{"compound": "W2CuYO8", "space_group": "No. 2", "method": "r2SCAN", "effective longitudinal optical phonon frequency [meV]": 52}